Computed values

triclinic C₁₂H₂₄Cl₂CuMn₂N₄O₈ [P1̄] by r2SCAN+rVV10 => spin splitting between the valence band edges 0.00 eV, onset of opposite-spin states above the bottom of the conduction band 1.79 eV
C28H20Cl2F10P2Pt [P-1] by r2SCAN+rVV10 => cohesive energy per atom with spin-orbit coupling (SOC) 4.96 eV per atom
C12H10Cl2N2O6 [P-1] by r2SCAN+rVV10 => number of 2p electrons per nitrogen atom in filled states 3.7, occupied N 2p band center relative to the valence band maximum -5.22 eV, number of 3p electrons per chlorine atom in filled states 5.0, occupied Cl 3p band center relative to the valence band maximum -2.92 eV
Na5LuMo4O16 [I41/a] by r²SCAN => band gap pressure coefficient -2.6 meV/GPa, computed change in band gap per unit volumetric strain 0.15 eV, computed dE_g^dir/d ln V 0.15 eV, bulk modulus B 57.8 GPa
tetragonal Rb₂NaNbOF₅ [I4mm] by r²SCAN => ⟨q_Bader⟩(Rb) 0.90 e, ⟨q_Bader⟩(Na) 0.90 e, ⟨q_Bader⟩(Nb) 2.52 e, ⟨q_Bader⟩(O) -1.15 e, ⟨q_Bader⟩(F) -0.81 e
tetragonal MnRh₄Zn₂Ge [P4/mmm] by r²SCAN => logarithmic volume derivative of the magnetic moment 0.45, bulk modulus B 197 GPa
tetragonal Sr₂ScPt₃As₄ [P4̄m2] by r²SCAN => number of 3d electrons per scandium atom in filled states 1.9, centroid of the occupied Sc 3d PDOS (EF = 0) -2.24 eV, number of 5d electrons per platinum atom in filled states 9.0, centroid of the occupied Pt 5d PDOS (EF = 0) -3.62 eV, number of 4s electrons per arsenic atom in filled states 1.7, centroid of the occupied As 4s PDOS (EF = 0) -11.52 eV
monoclinic Ba₃SeS₂ [C2/c] by r2SCAN+rVV10 => hull distance 6 meV/atom, cohesive energy 5.01 eV per atom, density 4.55 g/cc
Sc3Ni2In4 [P-6] by r²SCAN => formation energy -0.54 eV per atom
tetragonal LaCoCuGe₂ [I4̄m2] by r²SCAN => maximum ρλ over the transport axes 17.8 ×10⁻¹⁶ Ω m², transport spin polarization 35 %
orthorhombic SrLa₃Ni₂O₈ [Amm2] by r2SCAN+U => atomic volume 13.2 Å3/atom
zeolite SSZ-24 (SiO₂) by r²SCAN => average QTAIM atomic volume of Si 2.7 Å3, average QTAIM atomic volume of O 18.6 Å3
monoclinic CsS₂IO₈ [C2/m] by r²SCAN => S–O nearest-neighbor distance 1.44 Å, I–O nearest-neighbor distance 2.14 Å, Cs–O nearest-neighbor distance 3.19 Å
Cs2RbYBr6 [P21/c] by r2SCAN+rVV10 => m*h,b 9.2 m_e, hole effective mass at 4° from the a axis 17 m_e
VCrRhPt [I-4m2] by r²SCAN => unscreened Drude plasma energy 4.42 eV, lowest of the three principal unscreened plasma energies 4.02 eV, first (lowest) plasmon energy 11.70 eV, solar absorptance at zero transmittance 37 %, visible light transmittance of a 10 nm film 12 %, width of the energy range where the principal components of Re ε differ in sign 0.00 eV
rhombohedral Sc₄Rh₂Ga [R3̄m] by r²SCAN => formation energy -0.76 eV per atom
hexagonal Y₂Pt₃Cu [P6₃/mmc] by r²SCAN => absorption cross section per particle volume (C_abs/V) for a small sphere immersed in water, 400 to 700 nm 12 μm²/μm³, absorption cross section per particle volume (C_abs/V) for a small sphere immersed in water, 700 to 1350 nm 5.1 μm²/μm³
tetragonal Ba₂MgS₂Cl₂ [I4/mmm] by r2SCAN+rVV10 => hole eff. mass (ab plane) 0.62 m_e
monoclinic Li₂OsO₅ [Cc] by r²SCAN => cohesive energy per atom with spin-orbit coupling (SOC) 4.61 eV per atom
LaScPt [P4/nmm] by r²SCAN => imaginary dielectric function ε2 (interband only) at 3 eV 8.8, imaginary dielectric function ε2 (interband only) at 5 eV 9.7
trigonal PdAuIn₂ [P3̄m1] by r²SCAN => number of 5p electrons per indium atom in filled states 1.9, centroid of the occupied In 5p PDOS (EF = 0) -3.38 eV
tetragonal Mg₃NbPt₄ [P4/mmm] by r²SCAN => imaginary dielectric function ε2 (interband only) at 0.5 eV 61, imaginary dielectric function ε2 (interband only) at 0.75 eV 43, imaginary dielectric function ε2 (interband only) at 1 eV 39, imaginary dielectric function ε2 (interband only) at 1.25 eV 43, imaginary dielectric function ε2 (interband only) at 1.5 eV 29, imaginary dielectric function ε2 (interband only) at 2 eV 17
cubic Sr₃SnN [Pm3̄m] by r2SCAN+rVV10 => atomic volume 28.3 Å3/atom
monoclinic Ca₂MnRuO₆ [C2/m] by HSE06 => largest magnitude of the magnetisation integrated over one Mn-centred atomic sphere 3.26 μ_B, largest magnitude of the magnetisation integrated over one Ru-centred atomic sphere 1.55 μ_B, largest magnitude of the magnetisation integrated over one O-centred atomic sphere 0.13 μ_B